First-principles data

| crystal | space group | method | tuned share of exact exchange at short range [%] | spread of the Wannier function that it's tuned on [Å²] |
|---|---|---|---|---|
| orthorhombic K2VSbSe2S3 | Pnma, No. 62 | an optimally tuned hybrid (PBE-based) | 31.5 | 2.22 |
| orthorhombic Na2W2O7 | Cmce, No. 64 | an optimally tuned hybrid (PBE-based) | 28.3 | 1.05 |
| cubic CdSc2S4 | Fd-3m, No. 227 | an optimally tuned hybrid (PBE-based) | 31.1 | 2.18 |
| rhombohedral Li3InO3 | R-3, No. 148 | an optimally tuned hybrid (PBE-based) | 27.3 | 0.99 |